Simulation summary

According to r²SCAN+rVV10, C18H20N4O8 [P-1] has an occupation n_2p per C atom of 2.7, an occupied C 2p band center relative to the valence band maximum of -4.91 eV, an occupation n_1s per H atom of 0.7, an occupied H 1s band center relative to the valence band maximum of -5.77 eV, an occupation n_2p per O atom of 4.5 and an occupied O 2p band center relative to the valence band maximum of -3.41 eV. At the r²SCAN level, rhombohedral Ba$_{2}$CuAu$_{6}$Ge [#166] shows a modulus of the copper nuclear quadrupole coupling e²Qq/h of 15.4 MHz, a highest Cu NQR frequency of 7.70 MHz, a V$_{zz}$(Ge) of 2.97 ×10²¹ V/m², an asymmetry parameter η of the Ge EFG tensor of 0.02, a modulus of the germanium nuclear quadrupole coupling e²Qq/h of 14.1 MHz and a highest Ge NQR frequency of 2.35 MHz. According to r²SCAN, Ti4RhIr3 [I4/mmm] has a ρλ figure of merit along the worst transport axis of 9.39 ×10⁻¹⁶ Ω m². At the r²SCAN level, tetragonal YCoRh$_{2}$C [#123] shows a real part of the dielectric function at 633 nm of 6.0 and an imaginary part of the dielectric function at 633 nm of 21. At the r²SCAN level, orthorhombic Zr$_{2}$PdGa [#38] shows a density of electronic states at ε$_{F}$ of 0.84 per eV per atom. According to r²SCAN, tetragonal MgIn$_{2}$Ga$_{9}$ [#123] has a modulus of the indium nuclear quadrupole coupling e²Qq/h of 64.0 MHz and a highest In NQR frequency of 10.7 MHz. At the r²SCAN level, trigonal ordered K$_{1.5}$Na$_{0.5}$BeF$_{4}$ [#164] shows an ab-plane effective electron mass of 0.57 m₀ and an electron effective mass along the c axis of 0.59 m₀. According to r²SCAN, cubic Pd$_{6}$Ag$_{2}$S [#225] has a volume-normalized absorption cross section of a small nanosphere in water (400–700 nm) of 16 μm²/μm³ and a volume-normalized absorption cross section of a small nanosphere in water (700–1350 nm) of 7.4 μm²/μm³.